Simulation summary

Crystal & Symmetry & Case & expt. & Method & Remark & Calculated energy gap [eV] \\
\hline
ZrAl & P4/mmm & +0.8% uniaxial strain along [001] & unstrained ZrAl (Cmcm): band gap 0 eV (metallic, no gap) & vdW-DF-C09 & - & 0.0 \\
Ca2ZrTiO6 & No. 99 & - & - & GW (G0W0@PBE) & - & 5.0 \\
LaYAl2O6 & No. 121 & - & - & GW (G0W0@PBE) & - & 5.3 \\
NaHZnSiO4 & No. 19 & +1.5% equibiaxial strain in (100) & - & DFT (PBEsol) & doubtful: the k-points may have missed a band edge, or a crossing of bands & 3.5 \\
Na2NbNO6 & R32 & at 7.5 GPa & - & DFT (PBE) & - & 1.3 \\
TlSbO2 & No. 99 & -2.25% equibiaxial strain in (001) & - & HSE06@PBE & - & 1.5 \\
BaBi2 & Cmcm & - & - & LAK & - & 0.0 \\
LiZnF3 & No. 63 & at 16 GPa & - & revPBE & - & 4.9 \\
sodium lutetium sulfide & No. 166 & +4.5% uniaxial deformation along [1-100] & - & PBE+D3(BJ) & - & 2.3 \\
Cu2Cd & No. 194 & - & - & DFT (PBEsol) & - & 0.0 \\
Cd2ZnF6 & No. 71 & at 12 GPa & - & DFT (PBEsol) & - & 3.1 \\
B11 TiAg & No. 129 & +0.8% equibiaxial strain in (110) & - & DFT (PBE) & - & 0.0 \\